{"formula": "ordered CsPbI2.5Br0.5", "sg": "Amm2", "xc": "r2SCAN+rVV10", "shortest Pb–Br bond length [Å]": 2.97, "shortest Pb–I bond length [Å]": 3.17, "shortest Cs–Br bond length [Å]": 3.73, "shortest Cs–I bond length [Å]": 3.89}
{"formula": "WH", "sg": "P63/mmc", "xc": "DFT (r2SCAN)", "shortest W–H bond length [Å]": 2.06}
{"formula": "RaZrN2", "sg": "P4/nmm", "xc": "DFT (r2SCAN)", "shortest Zr–N bond length [Å]": 1.99, "shortest Ra–N bond length [Å]": 2.93}
{"formula": "CsMn5S8", "sg": "P1", "xc": "DFT (r2SCAN)", "shortest Mn–S bond length [Å]": 2.29, "shortest Cs–S bond length [Å]": 3.44}
{"formula": "Ca12Rh5", "sg": "I4/m", "xc": "DFT (r2SCAN)", "shortest Ca–Rh bond length [Å]": 2.93}
{"formula": "ZrGa2Ge", "sg": "I4/mmm", "xc": "DFT (r2SCAN)", "minimum Ga–Ga interatomic distance [Å]": 2.73, "shortest Zr–Ge bond length [Å]": 2.73}
{"formula": "Y3FePt12", "sg": "P4/mmm", "xc": "DFT (r2SCAN)", "shortest Fe–Pt bond length [Å]": 2.72, "minimum Pt–Pt interatomic distance [Å]": 2.72, "shortest Y–Pt bond length [Å]": 2.87}
{"formula": "CuMn2O4", "sg": "Imma", "xc": "r2SCAN+U", "shortest Mn–O bond length [Å]": 1.94, "shortest Cu–O bond length [Å]": 1.98}
{"formula": "GdI3·9H2O", "sg": "Pmmn", "xc": "r2SCAN+rVV10", "shortest O–H bond length [Å]": 0.97, "shortest Gd–O bond length [Å]": 2.41, "shortest H–I bond length [Å]": 2.47}
{"formula": "Ra2NpO2(PO4)2", "sg": "C2/m", "xc": "DFT (r2SCAN)", "shortest P–O bond length [Å]": 1.51, "shortest Np–O bond length [Å]": 1.77, "shortest Ra–O bond length [Å]": 2.72}
{"formula": "BaCuCrS3", "sg": "Cmcm", "xc": "DFT (r2SCAN)", "shortest Cu–S bond length [Å]": 2.27, "shortest Cr–S bond length [Å]": 2.52, "shortest Ba–S bond length [Å]": 3.12}
{"formula": "RbCuBr3", "sg": "I4/mmm", "xc": "r2SCAN+rVV10", "shortest Cu–Br bond length [Å]": 2.35, "shortest Rb–Br bond length [Å]": 3.63}
{"formula": "Zr3AgO", "sg": "Cmcm", "xc": "DFT (r2SCAN)", "shortest Zr–O bond length [Å]": 2.26, "shortest Zr–Ag bond length [Å]": 2.89}
{"formula": "V6FePt", "sg": "Pm-3", "xc": "DFT (r2SCAN)", "minimum V–V interatomic distance [Å]": 2.31, "shortest V–Fe bond length [Å]": 2.63, "shortest V–Pt bond length [Å]": 2.65}
{"formula": "IrInSn", "sg": "F-43m", "xc": "DFT (r2SCAN)", "shortest Ir–In bond length [Å]": 2.75, "shortest Ir–Sn bond length [Å]": 2.75}
{"formula": "Ti2FeIr", "sg": "P4/mmm", "xc": "DFT (r2SCAN)", "shortest Ti–Fe bond length [Å]": 2.65, "shortest Ti–Ir bond length [Å]": 2.65}
{"formula": "DyGa", "sg": "Cmcm", "xc": "DFT (r2SCAN)", "minimum Ga–Ga interatomic distance [Å]": 2.59, "shortest Dy–Ga bond length [Å]": 3.04}
{"formula": "Zr2CoNi3Si4", "sg": "P-4m2", "xc": "DFT (r2SCAN)", "shortest Ni–Si bond length [Å]": 2.22, "shortest Co–Si bond length [Å]": 2.27, "shortest Zr–Si bond length [Å]": 2.90}
{"formula": "KIn(SO4)2", "sg": "C2/m", "xc": "DFT (r2SCAN)", "shortest S–O bond length [Å]": 1.44, "shortest In–O bond length [Å]": 2.12, "shortest K–O bond length [Å]": 2.83}
{"formula": "CaPd4Ga8", "sg": "I4/mmm", "xc": "DFT (r2SCAN)", "shortest Pd–Ga bond length [Å]": 2.60, "minimum Ga–Ga interatomic distance [Å]": 2.62, "shortest Ca–Ga bond length [Å]": 3.08}
{"formula": "ScNiAl", "sg": "P-62m", "xc": "DFT (r2SCAN)", "shortest Ni–Al bond length [Å]": 2.44, "shortest Sc–Ni bond length [Å]": 2.71}
{"formula": "SrGaTeO6", "sg": "P-31c", "xc": "DFT (r2SCAN)", "shortest Te–O bond length [Å]": 1.92, "shortest Ga–O bond length [Å]": 1.98, "shortest Sr–O bond length [Å]": 2.53}
{"formula": "Na3Er(PO4)2", "sg": "C2/m", "xc": "DFT (r2SCAN)", "shortest P–O bond length [Å]": 1.51, "shortest Er–O bond length [Å]": 2.22, "shortest Na–O bond length [Å]": 2.27}
{"formula": "YCoGa4", "sg": "Pmma", "xc": "DFT (r2SCAN)", "shortest Co–Ga bond length [Å]": 2.27, "shortest Y–Co bond length [Å]": 2.88}